Computed values

DFT (r2SCAN) predicts that scandium indium tin carbide (Sc4InSnC2) (P-6m2) (lattice fixed to that of Ti4InSnC2) has a K0 of 209 GPa.

hybrid DFT (HSE06) gives copper tin telluride (Cu2SnTe3) (Imm2) (2 GPa) a cell volume per atom of 28 Å3/atom.

TASK gives TiBaAs2O8 (P-3) an absorption edge at α = 10 μm⁻¹ of 4.247 eV, a reflectivity at 589 nm of 9.628 %, a 589 nm refractive index of 1.900, a k at 589 nm of 0.000, a 193 nm refractive index of 2.011 and a k at 193 nm of 0.478.

DFT (r2SCAN) gives sodium chromium oxide (Na2CrO4) (R-3) (+1% biaxial strain parallel to (0001), zero out-of-plane strain) an average nearest-neighbor distance of 1.827 Å, a minimum first-shell distance around O of 1.638 Å and a longest O bond length in the first coordination shell of 1.650 Å.